Relaxed structures from a DFT study of Cr on La's site in La2O3 (P-3m1)

They can include metastable forms, forms that only their symmetry keeps from distorting, and reference structures, such as a clean host or a free molecule. Many lattices were held, and may come from another functional. Learned potentials proposed many of the starting structures, and made any amorphous part.

A supercell with the defect (1 Cr, 47 La and 72 O atoms, charge +3), relaxed in r2SCAN:
120
Lattice="0 13.6321 0 11.8057 -6.816 0 0 -6.816 -12.254" pbc="T T T"
O 4.283 -6.979 -12.185
O 1.969 -3.02 -12.216
O 11.457 -0.162 -12.184
La 9.859 -7.951 -10.766
La 0 -4.582 -10.802
La 3.934 -4.581 -10.803
La 11.766 -4.514 -10.756
La 5.881 -1.133 -10.768
La 3.975 2.304 -10.756
La 1.968 5.693 -10.822
La 5.933 -7.949 -10.715
La 7.841 -4.559 -10.731
La 1.968 -1.143 -10.732
La 9.809 -1.133 -10.715
La 7.9 2.257 -10.731
O 1.968 -5.686 -10.172
O 1.968 1.217 -10.174
O 7.941 -9.126 -10.117
O 11.773 -9.123 -10.087
O 9.819 -5.678 -10.132
O 3.968 -2.307 -10.088
O 7.799 -2.309 -10.116
O 5.922 1.14 -10.134
O 0.012 4.536 -10.083
O 3.924 4.537 -10.083
O 5.912 -5.655 -10.026
O 9.829 1.162 -10.024
O 1.968 5.692 -8.35
O 9.839 -7.943 -8.336
O 0.021 -4.589 -8.297
O 3.916 -4.587 -8.299
O 7.862 -4.529 -8.266
O 11.784 -4.543 -8.311
O 5.9 -1.126 -8.337
O 3.958 2.273 -8.312
O 7.879 2.287 -8.266
O 5.947 -7.959 -8.231
O 1.968 -1.133 -8.249
O 9.794 -1.144 -8.23
La 11.77 -9.135 -7.707
La 9.808 -5.697 -7.68
La 3.971 -2.318 -7.708
La 5.934 1.119 -7.68
La 1.969 1.164 -7.747
La 0.008 4.58 -7.694
La 3.928 4.58 -7.693
La 1.969 7.919 -7.656
La 5.893 -5.675 -7.613
La 7.823 -2.267 -7.627
La 9.848 1.142 -7.612
La 7.917 4.547 -7.627
O 7.995 -6.783 -6.08
O 9.916 -3.476 -6.076
O 1.968 -3.35 -6.098
O 5.821 -3.348 -6.127
O 0.021 0.044 -6.099
O 3.914 0.047 -6.1
O 7.745 0.033 -6.081
O 1.969 3.348 -6.136
O 5.824 3.339 -6.077
O 9.92 3.466 -6.128
O 0.036 6.726 -6.091
O 3.9 6.727 -6.094
La 11.717 -4.5 -4.88
La 1.968 -1.246 -4.944
La 4.023 2.317 -4.879
La 9.858 -7.939 -4.611
La 7.907 -4.582 -4.585
La 3.935 -4.507 -4.582
La 9.877 -1.157 -4.59
La 5.884 -1.123 -4.611
La 7.831 2.234 -4.586
La 11.804 2.309 -4.583
La 1.968 5.68 -4.608
La 5.866 5.66 -4.589
O 7.895 -2.294 -4.001
O 1.969 1.108 -3.971
O 9.842 1.13 -3.986
O 7.846 4.521 -4.002
O 5.898 7.946 -3.984
O 1.968 7.989 -3.971
O 0.136 -2.186 -3.868
O 3.799 -2.187 -3.867
O 0.014 4.404 -3.863
O 3.923 4.407 -3.863
O 9.97 -5.618 -3.848
O 5.771 1.2 -3.848
Cr 1.97 1.134 -2.291
O 7.873 -4.572 -2.17
O 5.963 -1.179 -2.239
O 9.857 -1.139 -2.167
O 7.868 2.244 -2.171
O 11.788 2.294 -2.16
O 9.778 5.638 -2.239
O 5.885 5.678 -2.167
O 1.968 5.76 -2.229
O 3.952 9.111 -2.16
O 0.591 1.938 -1.872
O 3.348 1.939 -1.874
O 1.969 -0.441 -1.811
La 7.899 -2.302 -1.545
La 9.837 1.131 -1.519
La 7.841 4.514 -1.546
La 5.903 7.947 -1.517
La 1.968 7.999 -1.527
La 9.809 -5.767 -1.438
La 4.021 -2.248 -1.444
La 5.934 1.049 -1.437
La 0.063 4.607 -1.442
La 3.871 4.606 -1.442
La 11.719 4.567 -1.444
O 1.968 10.45 -0.15
O 9.999 -3.529 -0.126
O 5.742 3.288 -0.128
O 3.942 6.749 -0.05
O 5.855 -3.372 -0.049
O 11.799 -0.068 -0.048
O 7.808 0.02 -0.042
O 9.888 3.444 -0.049
O 7.933 6.835 -0.04
